Simulation summary

Calculations on the point defect Fe_{N} in vanadium nitride (P-6m2, #187) (rich limits set by the pure elements or spontaneous vacancies, ignoring other compounds) with PBEsol on r2SCAN geometries (remark: not checked against measurements) yield a solution energy (V-rich, Fe from bulk Fe) of 5.23 eV and a solution energy (N-rich, Fe from bulk Fe) of 7.99 eV.
Calculations on the reaction CH3CH2I* → C2H5* + I* on Mo(110) precovered with 4.5 N(CH3)2 per nm² (1.12 nm² cell) with harmonic transition-state theory on r2SCAN+rVV10//rev-vdW-DF2 (remark: the same calculation in rev-vdW-DF2 missed its lab check on clean surfaces' barriers; the program warned about an electronic state; the layer rearranges into a higher form than its reference, and a lower one may exist; the barrier may be too low, as DFT didn't follow the whole path) yield a log10 of the forward rate constant in s⁻¹ (200 °C) of 13.0, a log10 of the forward rate constant in s⁻¹ (300 °C) of 13.1 and a log10 of the forward rate constant in s⁻¹ (400 °C) of 13.1.
Calculations on the reaction Zn-O + HF → Zn-F + H-O of one molecule with one Zn-O bond in ZnSnO3 in the amorphous state (at one 2.09 Å bond picked as typical, with the attacked Zn bonded to 5 O, and the leaving O to 2 Sn and 1 Zn at angles of 97° and 122° to the bond) with PBE0-D3(BJ) on r2SCAN+rVV10 geometries (remark: the same calculation in r2SCAN+rVV10 missed its lab check on reaction energies; a learned potential made the glass; other bonds change too; the search is unsure in glasses with a metal; the molecule falls apart with no barrier; the attacked bond doesn't fully break; includes a lasting rearrangement of the glass) yield a reaction energy (from the free gas and the empty glass, negative if favourable) of 0.40 eV.
Calculations on the ligand transfer F* + Hhfac → hfac* + HF, which hands hfac to the added Ga atom (originally bonded to 6 F) on GaF3(01-12) with one added GaF3 unit (2.01 nm² cell) with ωB97M-V//r2SCAN+rVV10 (remark: not checked against measurements) yield an energy of the most strongly bound state found (relative to the separated reactants) of -1.75 eV.
Calculations on a C atom (in a molecule with no bond to the surface; bonded to 2 H, N and C; one of 4 alike) of intact adsorbed SiH2(NEt2)2 on β-Si3N4(0001) (6.0 NH2/nm², 6.0 NH/nm²) (coverage 0.67 per nm²) with PBEsol ΔSCF on r2SCAN+rVV10 geometries (remark: its lab check passed, but had no case like this) yield a core-level C 1s binding energy (from the vacuum level of the adsorbate-free surface, calibrated to one measured line) of 290.01 eV.
Calculations on the gas-phase reaction ScCl3(py) → ScCl3 + pyridine (py: pyridine) with ωB97M-V//PBE0-D3(BJ) (remark: not checked against measurements) yield a Gibbs energy of reaction at 700 K and 1 bar of 54 kJ/mol.
With DD-RSH-CAM, we obtain for As on S's site in Ge4SeS3 (P-1) (an ordered alloy, on the 2i site with 3 Ge neighbours at a mean 2.44 Å) (remark: a charge may not be stable; a further charge may be stable; this method missed its lab check) a highest stable charge of 1 e.
Calculations on the aqueous equilibrium [La(NH2OH)(H2O)7]³⁺ ⇌ [La(NH2OH)(OH)(H2O)6]²⁺ + H⁺ (ligand, in any protonation state: hydroxylamine) with PBE0-D3(BJ)/SMD//B3LYP-D4 with 12 explicit outer waters (remark: the same calculation in ωB97M-V/SMD missed its lab check; the method's mean absolute error on like measurements is 2.2 log units) yield a pKa at 25 °C of 7.8.